Al$_2$SeS [P6$_3$mc], 2D form, 1-layer slab by PBE+D3(BJ) -> theoretical band gap 2.07 eV
Bi$_2$Te$_3$ [R-3m] by vdW-DF-C09 -> theoretical band gap 0.27 eV [experimental value: band gap 0.15 eV (0 K)]
Hf$_2$ZrSnO$_8$ [Fmm2], neutral Zr on the Hf site (Zr$_{Hf}$), periodic cell with 24 atoms by PBE0@PBE -> theoretical widest gap near the Fermi level 6.266 eV, theoretical gap between filled and empty levels 6.266 eV
Ti$_2$Zr$_3$Al [R32], neutral vacancy on the Ti sublattice (V$_{Ti}$), periodic cell with 24 atoms by DFT-PBE -> density of states within about 0.4 eV of the Fermi level 1.273 states/eV per atom